Simulation summary

At the DFT (r2SCAN) level, tetragonal Cu3SiS4 (I-42m) shows a volume-normalised absorption cross-section of a small spherical particle in water over 400–700 nm of 1.6 μm²/μm³ and a volume-normalised absorption cross-section of a small spherical particle in water over 700–1350 nm of 18 μm²/μm³.
At the DFT (r2SCAN) level, orthorhombic Sc2AuAs (Cmcm) shows a volume-normalised absorption cross-section of a small spherical particle in water over 400–700 nm of 15 μm²/μm³ and a volume-normalised absorption cross-section of a small spherical particle in water over 700–1350 nm of 7.0 μm²/μm³.
According to DFT (r2SCAN), orthorhombic IrPt2Cu (Cmmm) has a volume-normalised absorption cross-section of a small spherical particle in water over 400–700 nm of 12 μm²/μm³ and a volume-normalised absorption cross-section of a small spherical particle in water over 700–1350 nm of 2.2 μm²/μm³.
According to DFT (r2SCAN), hexagonal ZrPt3Al2 (P63/mmc) has a volume-normalised absorption cross-section of a small spherical particle in water over 400–700 nm of 13 μm²/μm³ and a volume-normalised absorption cross-section of a small spherical particle in water over 700–1350 nm of 7.9 μm²/μm³.
According to DFT (r2SCAN), cubic Y6Mg23Zn (Fm-3m) has a volume-normalised absorption cross-section of a small spherical particle in water over 400–700 nm of 16 μm²/μm³ and a volume-normalised absorption cross-section of a small spherical particle in water over 700–1350 nm of 4.2 μm²/μm³.
According to DFT (r2SCAN), Nb6RhSb (Pm-3) has a volume-normalised absorption cross-section of a small spherical particle in water over 400–700 nm of 11 μm²/μm³ and a volume-normalised absorption cross-section of a small spherical particle in water over 700–1350 nm of 2.5 μm²/μm³.
At the DFT (r2SCAN) level, orthorhombic IrGaGe2 (Cmcm) shows a volume-normalised absorption cross-section of a small spherical particle in water over 400–700 nm of 8.3 μm²/μm³ and a volume-normalised absorption cross-section of a small spherical particle in water over 700–1350 nm of 3.4 μm²/μm³.
According to r²SCAN+U, triclinic YbVO3 (P-1) has a volume-normalised absorption cross-section of a small spherical particle in water over 400–700 nm of 3.5 μm²/μm³ and a volume-normalised absorption cross-section of a small spherical particle in water over 700–1350 nm of 8.1 μm²/μm³.
According to DFT (r2SCAN), Mg8IrAg2 (C2/m) has a volume-normalised absorption cross-section of a small spherical particle in water over 400–700 nm of 17 μm²/μm³ and a volume-normalised absorption cross-section of a small spherical particle in water over 700–1350 nm of 3.5 μm²/μm³.
At the DFT (r2SCAN) level, tetragonal FeNiPt2 (P4/mmm) shows a volume-normalised absorption cross-section of a small spherical particle in water over 400–700 nm of 11 μm²/μm³ and a volume-normalised absorption cross-section of a small spherical particle in water over 700–1350 nm of 4.2 μm²/μm³.
According to r²SCAN+rVV10, hexagonal Sr4Rh2CuZn (P-6m2) has a volume-normalised absorption cross-section of a small spherical particle in water over 400–700 nm of 27 μm²/μm³ and a volume-normalised absorption cross-section of a small spherical particle in water over 700–1350 nm of 11 μm²/μm³.
At the DFT (r2SCAN) level, tetragonal LaIr2SnGe (P4/nmm) shows a volume-normalised absorption cross-section of a small spherical particle in water over 400–700 nm of 18 μm²/μm³ and a volume-normalised absorption cross-section of a small spherical particle in water over 700–1350 nm of 6.1 μm²/μm³.
At the DFT (r2SCAN) level, monoclinic Ti3AuC (P21/m) shows a volume-normalised absorption cross-section of a small spherical particle in water over 400–700 nm of 16 μm²/μm³ and a volume-normalised absorption cross-section of a small spherical particle in water over 700–1350 nm of 4.6 μm²/μm³.
According to DFT (r2SCAN), monoclinic Y4AlSe2S (P2/m) has a volume-normalised absorption cross-section of a small spherical particle in water over 400–700 nm of 26 μm²/μm³ and a volume-normalised absorption cross-section of a small spherical particle in water over 700–1350 nm of 10 μm²/μm³.
At the DFT (r2SCAN) level, hexagonal YMg3Ag2 (P6/mmm) shows a volume-normalised absorption cross-section of a small spherical particle in water over 400–700 nm of 24 μm²/μm³ and a volume-normalised absorption cross-section of a small spherical particle in water over 700–1350 nm of 5.3 μm²/μm³.
At the DFT (r2SCAN) level, HfVCo (Imma) shows a volume-normalised absorption cross-section of a small spherical particle in water over 400–700 nm of 11 μm²/μm³ and a volume-normalised absorption cross-section of a small spherical particle in water over 700–1350 nm of 3.3 μm²/μm³.
At the DFT (r2SCAN) level, Zr6CoZn (I4/mmm) shows a volume-normalised absorption cross-section of a small spherical particle in water over 400–700 nm of 14 μm²/μm³ and a volume-normalised absorption cross-section of a small spherical particle in water over 700–1350 nm of 4.5 μm²/μm³.
According to DFT (r2SCAN), orthorhombic Nd2Co3Al9 (Cmcm) has a volume-normalised absorption cross-section of a small spherical particle in water over 400–700 nm of 9.5 μm²/μm³ and a volume-normalised absorption cross-section of a small spherical particle in water over 700–1350 nm of 3.3 μm²/μm³.
At the DFT (r2SCAN) level, tetragonal Ca2RhZn3Ge4 (P-4m2) shows a volume-normalised absorption cross-section of a small spherical particle in water over 400–700 nm of 18 μm²/μm³ and a volume-normalised absorption cross-section of a small spherical particle in water over 700–1350 nm of 5.4 μm²/μm³.
According to DFT (r2SCAN), RuIrPd2 (R3m) has a volume-normalised absorption cross-section of a small spherical particle in water over 400–700 nm of 8.7 μm²/μm³ and a volume-normalised absorption cross-section of a small spherical particle in water over 700–1350 nm of 2.4 μm²/μm³.
According to DFT (r2SCAN), Ni6InBi (P4/mmm) has a volume-normalised absorption cross-section of a small spherical particle in water over 400–700 nm of 21 μm²/μm³ and a volume-normalised absorption cross-section of a small spherical particle in water over 700–1350 nm of 2.8 μm²/μm³.
According to DFT (r2SCAN), rhombohedral SrNiCuGe (R3m) has a volume-normalised absorption cross-section of a small spherical particle in water over 400–700 nm of 29 μm²/μm³ and a volume-normalised absorption cross-section of a small spherical particle in water over 700–1350 nm of 5.7 μm²/μm³.
According to r²SCAN+rVV10, GdPo (P-6m2) has a volume-normalised absorption cross-section of a small spherical particle in water over 400–700 nm of 10 μm²/μm³ and a volume-normalised absorption cross-section of a small spherical particle in water over 700–1350 nm of 3.9 μm²/μm³.
According to DFT (r2SCAN), monoclinic Ag8Zn3Al2 (C2/m) has a volume-normalised absorption cross-section of a small spherical particle in water over 400–700 nm of 17 μm²/μm³ and a volume-normalised absorption cross-section of a small spherical particle in water over 700–1350 nm of 3.2 μm²/μm³.